PBEsol gives RbZnScBr₆ (space group P312) (remark: doubtful) a hole mass (harmonic mean over directions) of 1.729 m_e.